Computed values

* gaseous N2H2, name: diazene: binary-encounter-Bethe (BEB) theory on G0W0 levels//ωB97X-D3(BJ) (remark: not checked against measurements) total electron-impact ionization cross section Q_ion(12 eV) 0.164 Å², total electron-impact ionization cross section Q_ion(15 eV) 0.464 Å², total electron-impact ionization cross section Q_ion(20 eV) 1.27 Å², total electron-impact ionization cross section Q_ion(30 eV) 2.60 Å², total electron-impact ionization cross section Q_ion(50 eV) 3.88 Å², total electron-impact ionization cross section Q_ion(70 eV) 4.26 Å²
* gaseous TeO2Br, name: bromodioxotellurium: binary-encounter-Bethe (BEB) theory on G0W0 levels//ωB97X-D3(BJ) (remark: not checked against measurements) total electron-impact ionization cross section Q_ion(12 eV) 0.158 Å², total electron-impact ionization cross section Q_ion(15 eV) 1.53 Å², total electron-impact ionization cross section Q_ion(20 eV) 4.12 Å², total electron-impact ionization cross section Q_ion(30 eV) 7.61 Å², total electron-impact ionization cross section Q_ion(50 eV) 10.6 Å², total electron-impact ionization cross section Q_ion(70 eV) 11.2 Å²
* gaseous HfF4(thf), name: tetrafluoro(tetrahydrofuran)hafnium: binary-encounter-Bethe (BEB) theory on G0W0 levels//ωB97X-D3(BJ) (remark: not checked against measurements) total electron-impact ionization cross section Q_ion(12 eV) 0.0216 Å², total electron-impact ionization cross section Q_ion(15 eV) 0.684 Å², total electron-impact ionization cross section Q_ion(20 eV) 4.33 Å², total electron-impact ionization cross section Q_ion(30 eV) 10.7 Å², total electron-impact ionization cross section Q_ion(50 eV) 17.0 Å², total electron-impact ionization cross section Q_ion(70 eV) 19.2 Å²
* gaseous GeCl3(NCO), name: trichloro(isocyanato)germane: binary-encounter-Bethe (BEB) theory on G0W0 levels//ωB97X-D3(BJ) (remark: not checked against measurements) total electron-impact ionization cross section Q_ion(12 eV) 0.00881 Å², total electron-impact ionization cross section Q_ion(15 eV) 1.50 Å², total electron-impact ionization cross section Q_ion(20 eV) 5.27 Å², total electron-impact ionization cross section Q_ion(30 eV) 10.8 Å², total electron-impact ionization cross section Q_ion(50 eV) 15.6 Å², total electron-impact ionization cross section Q_ion(70 eV) 16.6 Å²
* gaseous WCl5(OiPr), name: pentachloro(isopropoxo)tungsten: binary-encounter-Bethe (BEB) theory on G0W0 levels//ωB97X-D3(BJ) (remark: not checked against measurements) total electron-impact ionization cross section Q_ion(12 eV) 0.752 Å², total electron-impact ionization cross section Q_ion(15 eV) 4.43 Å², total electron-impact ionization cross section Q_ion(20 eV) 12.2 Å², total electron-impact ionization cross section Q_ion(30 eV) 22.6 Å², total electron-impact ionization cross section Q_ion(50 eV) 30.8 Å², total electron-impact ionization cross section Q_ion(70 eV) 32.3 Å²
* gaseous TiCl4(thf), name: tetrachloro(tetrahydrofuran)titanium: binary-encounter-Bethe (BEB) theory on Hartree-Fock orbitals with an ωB97M-V threshold (remark: not checked against measurements) total electron-impact ionization cross section Q_ion(12 eV) 0.361 Å², total electron-impact ionization cross section Q_ion(15 eV) 2.50 Å², total electron-impact ionization cross section Q_ion(20 eV) 8.31 Å², total electron-impact ionization cross section Q_ion(30 eV) 16.7 Å², total electron-impact ionization cross section Q_ion(50 eV) 24.0 Å², total electron-impact ionization cross section Q_ion(70 eV) 25.6 Å²
* gaseous GaH2Cl, name: chlorodihydridogallium: binary-encounter-Bethe (BEB) theory on G0W0 levels//ωB97X-D3(BJ) (remark: not checked against measurements) total electron-impact ionization cross section Q_ion(12 eV) 0.0998 Å², total electron-impact ionization cross section Q_ion(15 eV) 1.17 Å², total electron-impact ionization cross section Q_ion(20 eV) 3.01 Å², total electron-impact ionization cross section Q_ion(30 eV) 5.30 Å², total electron-impact ionization cross section Q_ion(50 eV) 7.01 Å², total electron-impact ionization cross section Q_ion(70 eV) 7.29 Å²
* gaseous SiF(OEt), name: ethoxofluorosilicon: binary-encounter-Bethe (BEB) theory on G0W0 levels//ωB97X-D3(BJ) (remark: not checked against measurements) total electron-impact ionization cross section Q_ion(12 eV) 0.284 Å², total electron-impact ionization cross section Q_ion(15 eV) 1.19 Å², total electron-impact ionization cross section Q_ion(20 eV) 3.46 Å², total electron-impact ionization cross section Q_ion(30 eV) 7.09 Å², total electron-impact ionization cross section Q_ion(50 eV) 10.3 Å², total electron-impact ionization cross section Q_ion(70 eV) 11.2 Å²
* gaseous AlMe2(OiPr), name: isopropoxodimethylaluminium (DMAI): binary-encounter-Bethe (BEB) theory on G0W0 levels//ωB97X-D3(BJ) (remark: not checked against measurements) total electron-impact ionization cross section Q_ion(12 eV) 0.511 Å², total electron-impact ionization cross section Q_ion(15 eV) 2.44 Å², total electron-impact ionization cross section Q_ion(20 eV) 7.14 Å², total electron-impact ionization cross section Q_ion(30 eV) 13.8 Å², total electron-impact ionization cross section Q_ion(50 eV) 19.1 Å², total electron-impact ionization cross section Q_ion(70 eV) 20.1 Å²
* gaseous RuH2Cl2, name: dichlorodihydridoruthenium: binary-encounter-Bethe (BEB) theory on G0W0 levels//ωB97X-D3(BJ) (remark: not checked against measurements) total electron-impact ionization cross section Q_ion(12 eV) 0.286 Å², total electron-impact ionization cross section Q_ion(15 eV) 2.06 Å², total electron-impact ionization cross section Q_ion(20 eV) 5.40 Å², total electron-impact ionization cross section Q_ion(30 eV) 9.58 Å², total electron-impact ionization cross section Q_ion(50 eV) 12.7 Å², total electron-impact ionization cross section Q_ion(70 eV) 13.3 Å²
* gaseous CrO2(OH)(OiPr), name: hydroxo(isopropoxo)dioxochromium: binary-encounter-Bethe (BEB) theory on Hartree-Fock orbitals with an ωB97M-V threshold (remark: not checked against measurements; its ionization threshold is unsure) total electron-impact ionization cross section Q_ion(12 eV) 0.105 Å², total electron-impact ionization cross section Q_ion(15 eV) 0.625 Å², total electron-impact ionization cross section Q_ion(20 eV) 3.33 Å², total electron-impact ionization cross section Q_ion(30 eV) 8.32 Å², total electron-impact ionization cross section Q_ion(50 eV) 13.3 Å², total electron-impact ionization cross section Q_ion(70 eV) 15.0 Å²